DFT results

Calculations on ordered Ta<sub>0.5</sub>Nb<sub>0.5</sub>P (Pmm2) with PBEsol yield a shear modulus (Hill average) of 120.9 GPa and a Young's modulus (Hill average) of 304.4 GPa.

Calculations on Fe<sub>2</sub>CoNi (Imm2) with MEAM (force field) yield a shear modulus (Hill average) of 71.07 GPa, a Young's modulus (Hill average) of 190.7 GPa, a Poisson's ratio (Hill average) of 0.342, a longitudinal speed of sound in a polycrystal of 5.959 km/s, a transverse speed of sound in a polycrystal of 2.922 km/s and an elastic Debye temperature of 433.6 K.